First-principles data

Formula  Space group  System  Functional  Remark  Result
structurally distorted (100)-oriented cubic TaN with a bare surface  -  Cl atom (in Cl2Ge; bonded to Ge, and to Ta of the surface; one of 2 alike) of reacted GeCl4 (split into Cl2Ge (on Ta) and 2 × Cl (on Ta)), adsorption density 0.65 nm⁻²  RPBE ΔSCF on r2SCAN+rVV10 geometries  its lab check passed, but had no case like this; the thin slab distorts; the surface is metastable, as it has a lower form; the slab is probably too thin, so it may be 0.4 eV off; other products may be lower  Cl 2p3/2 binding energy (referenced to the Fermi level, calibrated to one measured line) 198.92 eV
TiSi2  Cmcm, orthorhombic  Ar at a vacancy trap on the Ti sublattice  r2SCAN  not checked against measurements; the lowest interstitial has a host atom off its site, which may take a high barrier to reach; the small cell strains the interstitial, raising its energy  common logarithm of the vacancy content per matrix atom that puts half of the Ar in Ar–vacancy complexes at 100 °C -56.2; common logarithm of the vacancy content per matrix atom that puts half of the Ar in Ar–vacancy complexes at 400 °C -31.1; common logarithm of the vacancy content per matrix atom that puts half of the Ar in Ar–vacancy complexes at 800 °C -19.5
amorphous indium gallium oxide with an atomic In:Ga ratio of 1:5  -  Ga atom (neighbours O at 1.82, 1.85, 1.90 and 1.90 Å; nearest metal Ga at 3.11 Å; 2.47 Å from the defect) at interstitial H (charge +1; as a hydroxyl; nearest metals Ga at 2.3 Å, Ga at 2.5 Å, Ga at 2.6 Å, Ga at 3.0 Å and Ga at 3.2 Å)  r2SCAN  such values missed their lab check; a learned potential made the glass  C_Q (e²qQ/h) of ⁷¹Ga -15.1 MHz; asymmetry parameter of the nuclear quadrupole interaction 0.84
HfF3-NH2 + H2O2 reaction (aq, Hf–N cleavage, O–O retained, cluster model of oxidized Hf nitride surface)  -  extra explicit waters: 3, etchant: 1 M, path: new group binds to the metal first  ωB97M-V/C-PCM//B3LYP-D4  this method missed its lab check; the metal has fewer neighbors than in many solids, so may react far more easily than its film; the metal may hold too few waters; ωB97M-V's barriers on metals are below measured ones  Gibbs free energy barrier at 25 °C (largest rise from the reactants or any preceding minimum) 43.2 kJ mol⁻¹; log10 of the per-bond transition state theory rate in s⁻¹ at 25 °C in 1 M etchant 5.2